Simulation summary

Task: estimate the r2SCAN result for a Ga atom (neighbours O at 1.84, 1.85 and 1.85 Å; nearest metal Ga at 3.06 Å; 1.69 Å from the defect) with the most spin in its sphere at an O vacancy with one H 4.3 Å away (charge 0; as H on metal; the missing O was bonded to 3 Ga; the metals nearest to the vacant site are Ga at 1.7 Å, Zn at 2.0 Å, In at 2.1 Å, Ga at 3.1 Å and Zn at 3.4 Å) in In-Ga-Zn oxide (amorphous, 1:4:1 metal atomic ratio) (remark: not checked against measurements; a learned potential made the glass; this method's Ga and In couplings were 30 to 70% too small in two measured radicals; the isotropic part lacks core polarization; this form is never the stable one in HSE06).
Answer: isotropic ⁶⁹Ga hyperfine coupling 1802 MHz, principal ⁶⁹Ga hyperfine value (smallest in size) 1731 MHz, principal ⁶⁹Ga hyperfine value (middle in size) 1734 MHz and principal ⁶⁹Ga hyperfine value (largest in size) 1941 MHz

Q: What does r2SCAN+rVV10 give for AlN(10-10), with one OH on each top Al and one H on each top N, after adsorbing 8.6 HCl per nm² (0.93 nm² cell) (remark: a rebuilt layer, which a real surface needn't reach; the starting surface has a lower form)?
A: The mean Bader charge (added Cl bonded to 1 Al) is -0.83 e and the mean Cl-Al bond length (added Cl bonded to 1 Al) is 2.276 Å.

Task: estimate the TASK on r2SCAN geometries result for Te-doped AlN (P63mc, 1.39% of N sites substituted, 6.7×10²⁰ cm⁻³) (supercell with periodic neutral dopants, lattice constants from r2SCAN for the undoped host, m site, no spin-orbit) (remark: not checked against measurements).
Answer: magnetic moment per dopant 1 μB, magnetic moment on Te 0.00 μB and magnetic moment on Te's neighbors 0.16 μB

Q: What does r2SCAN+rVV10 give for the band of the antisymmetric Hf-Cl stretch of Cl bonded to Hf (mixed with the skeletal bend at Hf bonded to two Cl and three O; 2 modes per cell) at the reacting site after the step O-HfCl3* + iPrOH → O-HfCl2(OiPr)* + HCl (earlier: HfCl4 binds at O-H and loses Cl as HCl) on α-cristobalite SiO2(101) surface with 4.9 single silanol groups per nm² (in-plane cell area of 1.6 nm²) (remark: the product may have lower forms; less sure, as it couples to atoms that were held)?
A: The share of the named motion in the band is 49 %.

Task: estimate the HSE06 ΔSCF on r2SCAN+rVV10 geometries result for a Cl atom (bonded to W; accepting an H bond from O; one of 5 alike) of intact adsorbed WCl6 on amorphous HfO2 with 6.7 OH groups/nm² (surface concentration Γ = 0.84 nm⁻²) (remark: not checked against measurements; one small patch, and a learned potential made the glass; at best metastable, as a reacted form is lower; a bond of the surface opens).
Answer: core-level Cl 2p3/2 binding-energy shift (relative to Cl bonded to W in gaseous WCl6) -3.04 eV

Task: estimate the r2SCAN result for a Zn atom (bonded to 4 O; to 5 O without the defect; 2.76 Å from the defect) at an O vacancy (charge +2; the missing O was bonded to 1 Ga and 3 Zn; nearest metals Zn at 2.0 Å, Zn at 2.0 Å, Ga at 2.2 Å, Zn at 2.8 Å and Ga at 3.0 Å) in In-Ga-Zn oxide (amorphous, 1:3:6 metal atomic ratio) (remark: not checked against measurements; a learned potential made the glass; includes a lasting rearrangement of the glass; without the cell's charged background, about 0.2 eV higher per unit of positive charge; with the core hole its sign may differ).
Answer: initial-state Zn 1s binding-energy shift (relative to its element's mean in the defect-free film) 0.60 eV and initial-state Zn 1s binding-energy shift (relative to the same atom without the defect) 0.33 eV

Q: What does harmonic transition-state theory on optB88-vdW//rev-vdW-DF2 give for the reaction SiH3N(C(CH3)(NCH(CH3)2))(CH(CH3)2)* → iPr-amd* + SiH3* on Cu(111) (iPr-amd: N,N'-diisopropylacetamidinate) (remark: the same calculation in rev-vdW-DF2 missed its lab check on barriers)?
A: The log10 of the backward rate constant in s⁻¹ (300 °C, per site at unit coverages) is 5.4 and the log10 of the reaction probability per collision from the gas (300 °C) is -3.3.

Task: estimate the PBEsol on HSE06 geometries result for Ti on Mg's site in MgO (Fm-3m) (charge +1, spin 1/2, about D4h symmetry, nucleus: O with 1 Ti at 2.09 Å and 5 Mg at 2.12 to 2.14 Å, 2.09 Å from the atom with the most spin, mean of 4 alike).
Answer: isotropic ¹⁷O hyperfine coupling a 2.16 MHz, axial ¹⁷O hyperfine coupling b (A∥ = a + 2b) -4.46 MHz, quadrupole coupling eQVzz/h of ¹⁷O 0.88 MHz and net spin on the atom (in its Voronoi cell) 0.033 electrons